substitutional Hf on the Si site near the interface of orthorhombic Hf0.5Zr0.5O2(100) on amorphous SiO2, 2.1 Å into the amorphous SiO2 from interface 2, at a site bonded to 4 O, Fermi level at the VBM of orthorhombic Hf0.5Zr0.5O2, against hcp Hf and Si; DFT (r2SCAN) (remark: one site in one model; includes a wider rearrangement of the stack; not converged with the cell's size; its depth differs with its charge; not checked against measurements); E_f (q = +3): -3.33 eV
(NH2 + H)/AlN(10-10) at full coverage (one NH2 atop each surface Al, one H atop each surface N), band of the torsion of NH2 bonded to Al (mixed with the wag of NH2 bonded to Al; rock of NH2 bonded to Al; one mode per cell) at the reacting site before the step N-H* + HfCl4 → N-HfCl3* + HCl, cell area 0.9 nm²; DFT (PBEsol) (remark: not checked against measurements; less sure, as it couples to atoms that were held); IR intensity per cell with the field normal to the surface: 17 km/mol
F-exchanged Ge(100)-(2×1):H (one H per dimer atom) with 0.8 H per nm² converted to F, reaction H(surface) + 1/2 F2(g) → F(surface) + 1/2 H2(g), 1.28 nm² surface cell; r2SCAN+rVV10 (remark: this method missed its lab check on metals); mean ΔE_rxn from zero up to this coverage: -3.21 eV
reaction Ni(Me-amd)2(g) → Ni(s) + 7/2 C(s) + 2 N2(g) + 9/2 CH4(g), Me-amd: N,N'-dimethylacetamidinate; r2SCAN+rVV10//rev-vdW-DF2 (remark: this method missed its lab check, putting depositions too far uphill); reaction energy (electronic): -3.66 eV; reaction free energy at 200 °C with each gas at 1 bar: -7.45 eV; reaction free energy at 300 °C with each gas at 1 bar: -8.15 eV; reaction free energy at 400 °C with each gas at 1 bar: -8.83 eV
elementary step CCHCCCHCHCC* + * → CCCHCHCC* + CHC* on Rh(100); harmonic transition-state theory on rev-vdW-DF2 (remark: this method missed its lab check on barriers; the barrier may be too low, as DFT didn't follow the whole path); log10 of the rate constant of the forward reaction in s⁻¹ at 200 °C: 2.8; log10 of the rate constant of the forward reaction in s⁻¹ at 300 °C: 4.7; log10 of the rate constant of the forward reaction in s⁻¹ at 400 °C: 6.0; log10 of the reverse rate coefficient in s⁻¹ per surface site at 300 °C, for unit coverages of the reacting species: 0.4
rhodium aluminide in Pm-3m, vacancy-mediated migration of Ca, substitutional on the Al site, paired with an Al vacancy, chemical potentials limited by the elemental phases or spontaneous vacancy formation, competing compounds neglected; RPBE on r2SCAN geometries (remark: the same calculation in r2SCAN missed its lab check; an upper bound; diffusion in real samples may be far faster); Q with thermal equilibrium vacancies (Rh-rich limit): 1.83 eV; Q with thermal equilibrium vacancies (Al-rich limit): 3.42 eV
aluminium arsenide, H at an interstitial site (H_i), spin magnetic moments of 1 and 0 μB in charge states 0 and -1, respectively; HISS (remark: one charge is never the lowest (negative U); from an extrapolated curve; such barriers missed their lab check, and real ones can be far lower); classical electron capture barrier at charge 0 from the configuration coordinate diagram: 0.14 eV; nonradiative electron capture barrier in the Marcus approximation, charge state 0 before capture: 0.20 eV; classical hole-capture energy barrier from the crossing of the configuration-coordinate curves, initial charge -1: 0.00 eV; Marcus barrier for valence-band hole capture by the -1 charge state: 0.02 eV
interstitial O near the interface of amorphous HfO2 on monolayer MoS2, 3.7 Å into the amorphous HfO2 from interface 2, bonded to 1 Hf + 1 O at charge +1, bonded to 3 Hf at charge -2; TASK (remark: one site in one model; the defect moves or rebonds away from this site; not converged with the cell's size; its depth differs with its charge; the same calculation in HSE06 missed its lab check); effective correlation energy U for defect charge q = 0: 2.21 eV; effective correlation energy U for defect charge q = -1: -1.05 eV